Calculated properties

zinc-blende GaP in F-43m, Cr on Ga's site, in its lowest form at each charge by HSE (remark: not checked against measurements) → change in formation energy at a hydrostatic volume change of -1.5% (charge +1, Fermi level at the valence band top) 1 meV, change in formation energy at a hydrostatic volume change of +1.5% (charge +1, Fermi level at the valence band top) -2 meV, change in formation energy at -2% biaxial strain in the (001) plane in the most favourable orientation (charge +1, Fermi level at the valence band top) 67 meV, change in formation energy at +2% biaxial strain in the (001) plane in the most favourable orientation (charge +1, Fermi level at the valence band top) 121 meV, change in formation energy at -1% strain under uniaxial stress along [110] in the most favourable orientation (charge +1, Fermi level at the valence band top) 59 meV, change in formation energy at +1% strain under uniaxial stress along [110] in the most favourable orientation (charge +1, Fermi level at the valence band top) 31 meV